DFT results

With r²SCAN, we obtain for Cu2InBTe4 [I-4] a volume of 25.9 A^3/atom. With PET-OMAD-S+D3(BJ) (machine-learned potential), we obtain for Cs4K2SbP [P-6m2] (+1% uniaxial strain along [0001]) a volume of 40.8 A^3/atom. With CHGNet 0.3.0 (machine-learned potential), we obtain for trinickel aluminide [I4/mmm, No. 139] a volume of 11.2 A^3/atom. With HSE06, we obtain for RbK₂Cu₃P₂ [R-3m, No. 166] a volume of 24.5 A^3/atom. Calculations on PbZnS₂ [P3m1, No. 156] (at 2 GPa) with r²SCAN yield a volume of 25.0 A^3/atom. Calculations on NiAuPd₃Al [P-6m2, No. 187] with PBEsol yield a volume of 14.4 A^3/atom. Calculations on CdZn5SSe5 [P3m1] (-0.8% uniaxial strain along [11-20]) with r²SCAN yield a volume of 23.1 A^3/atom. Calculations on MgAg2SiTe3S [P1] with r²SCAN yield a volume of 28.5 A^3/atom. Calculations on In2AlGa2P4As [Cm] (+2.4% uniaxial strain along [100]) with HSE06 yield a volume of 23.1 A^3/atom. With AM05, we obtain for TiAg₂Al [Fm-3m, No. 225] a volume of 16.2 A^3/atom. Calculations on Cu2CdGeTe4 [P1] with PBEsol yield a volume of 28.3 A^3/atom. With PET-OMAD-S (machine-learned potential), we obtain for Ti₄PtGa [I422, No. 97] a volume of 16.2 A^3/atom.